tetragonal MnH₂ [I4/mmm]; DFT-r2SCAN; formation enthalpy: -0.04 eV/atom
triclinic RaAgF₆ [P-1]; r²SCAN+rVV10; formation enthalpy: -2.28 eV/atom